{"compound": "BH3 adsorbed at Ru(0001) with 3.1 nm⁻² of pre-adsorbed Me-amd", "system": "1.59 nm² cell, Me-amd: N,N'-dimethylacetamidinate", "method": "optB88-vdW//rev-vdW-DF2", "remark": "the same calculation in rev-vdW-DF2 missed its lab check on clean surfaces", "chemisorption or physisorption energy (negative if bound) [eV]": -2.44}
{"compound": "Al(CH3)3 adsorbed on Al-terminated γ-TiAl(110) precovered with 6.6 I per nm²", "system": "1.37 nm² cell", "method": "optB88-vdW//rev-vdW-DF2", "remark": "the same calculation in rev-vdW-DF2 missed its lab check on clean surfaces; the surface itself rearranges; may include a further rebuilding of the surface", "chemisorption or physisorption energy (negative if bound) [eV]": -0.66}
{"compound": "GaCl3/monoclinic HfO2(-111) adsorption system, bare surface", "system": "undissociated, 0.76 molecules/nm²", "method": "HSE06-D3//r²SCAN+rVV10", "remark": "not checked against measurements; counts from the monomer, though the vapour can be largely dimers", "E_slab+ads − E_slab − E_ads,free [eV]": -3.20}
{"compound": "SiCl4 on PtSi(011) (axes b < a < c), Si termination, precovered with 10.1 Pt per nm²", "system": "slab cell with a surface area of 1.58 nm²", "method": "RPBE//rev-vdW-DF2", "remark": "the same calculation in rev-vdW-DF2 missed its lab check on clean surfaces", "chemisorption or physisorption energy (negative if bound) [eV]": 0.43}
{"compound": "WCl6 adsorbed on Si(111), with one H on each top Si atom", "system": "coverage 0.87 per nm², intact", "method": "r²SCAN+rVV10", "remark": "not checked against measurements; the gap nearly closes, so it's sensitive to the cell and method", "E_slab+ads − E_slab − E_ads,free [eV]": -0.45}
{"compound": "AsH3 adsorbed on the hydroxylated bixbyite In2O3 (111) surface (3.4 bridging OH nm⁻²)", "system": "undissociated, 0.56 molecules/nm²", "method": "RPBE-D3//r²SCAN+rVV10", "remark": "not checked against measurements", "E_slab+ads − E_slab − E_ads,free [eV]": -0.44}
{"compound": "TaCl5 on the Al-terminated (110) surface of Al3Ta precovered with 17.2 H/nm²", "system": "slab cell with a surface area of 1.4 nm²", "method": "rev-vdW-DF2", "remark": "this method missed its lab check on clean surfaces; the surface itself rearranges; it may split as it lands; the search may have missed a lower arrangement of the layer; may include a further rebuilding of the surface", "chemisorption or physisorption energy (negative if bound) [eV]": -1.58}
{"compound": "CoCp(CO)2 adsorbed on Co/Si-terminated CoSi(100) precovered with 2.6 N(CH3)2 per nm²", "system": "1.56 nm² cell", "method": "optB88-vdW//rev-vdW-DF2", "remark": "the same calculation in rev-vdW-DF2 missed its lab check on clean surfaces; an adsorbed state may be short-lived", "chemisorption or physisorption energy (negative if bound) [eV]": -1.91, "ΔΔE_ads vs. clean surface (positive = weaker binding) [eV]": 0.36}
{"compound": "adsorbed MoF6 on Mo(321) with preadsorbed Si at 5.4 atoms/nm²", "system": "slab cell with a surface area of 1.11 nm²", "method": "RPBE//rev-vdW-DF2", "remark": "the same calculation in rev-vdW-DF2 missed its lab check on clean surfaces", "chemisorption or physisorption energy (negative if bound) [eV]": -1.20}
{"compound": "N2H4 adsorbed on Ir(211) precovered with 9.1 NH per nm²", "system": "1.09 nm² cell", "method": "r²SCAN+rVV10//rev-vdW-DF2", "remark": "the same calculation in rev-vdW-DF2 missed its lab check on clean surfaces", "chemisorption or physisorption energy (negative if bound) [eV]": -1.50, "ΔΔE_ads vs. clean surface (positive = weaker binding) [eV]": 0.84}
{"compound": "Cu(iPr-amd) adsorbed on Al-terminated θ-CuAl2(001) precovered with 1.1 iPr-amd per nm²", "system": "1.83 nm² cell, iPr-amd: N,N'-diisopropylacetamidinate", "method": "r²SCAN+rVV10//rev-vdW-DF2", "remark": "the same calculation in rev-vdW-DF2 missed its lab check on clean surfaces", "chemisorption or physisorption energy (negative if bound) [eV]": -4.78, "ΔΔE_ads vs. clean surface (positive = weaker binding) [eV]": -0.10}
{"compound": "Al(C2H5)2(CH3O) on Al-terminated ZrAl3(110) with the ZrAl₃-type (D0₂₃) structure", "method": "rev-vdW-DF2", "remark": "this method missed its lab check; some starts fell apart, so it may be short-lived", "chemisorption or physisorption energy (negative if bound) [eV]": -2.08, "formation energy (reference phases: Al(s), CH4(g), H2O(g), H2(g)) [eV]": 1.18}
{"compound": "Ni(iPr-dad)2 adsorbed on Al/Ni-terminated NiAl(110) precovered with 4.9 C2H5 per nm²", "system": "1.64 nm² cell, iPr-dad: 1,4-diisopropyl-1,4-diazabutadiene", "method": "RPBE//rev-vdW-DF2", "remark": "the same calculation in rev-vdW-DF2 missed its lab check on clean surfaces", "chemisorption or physisorption energy (negative if bound) [eV]": 0.71, "ΔΔE_ads vs. clean surface (positive = weaker binding) [eV]": 0.26}
{"compound": "H2 on the Si-terminated (10-12) surface of TaSi2 precovered with 15.7 H/nm²", "system": "slab cell with a surface area of 1.53 nm²", "method": "rev-vdW-DF2", "remark": "this method missed its lab check on clean surfaces; the surface itself rearranges; the layer rearranges into a lower form than its reference; the search may have missed a lower arrangement of the layer", "chemisorption or physisorption energy (negative if bound) [eV]": -0.06, "ΔΔE_ads vs. clean surface (positive = weaker binding) [eV]": -0.01}
{"compound": "Si2H6 adsorbed on Si-terminated tetragonal WSi2(112) precovered with 4.8 CH3 per nm²", "system": "1.24 nm² cell", "method": "rev-vdW-DF2", "remark": "this method missed its lab check on clean surfaces", "chemisorption or physisorption energy (negative if bound) [eV]": -0.24, "ΔΔE_ads vs. clean surface (positive = weaker binding) [eV]": 0.15}
{"compound": "AlCl3 on Al-terminated Ni2Al3(10-11)", "method": "RPBE//rev-vdW-DF2", "remark": "the same calculation in rev-vdW-DF2 missed its lab check", "chemisorption or physisorption energy (negative if bound) [eV]": -1.81, "formation energy referenced to solid Al and gas-phase HCl and H2 [eV]": -4.70}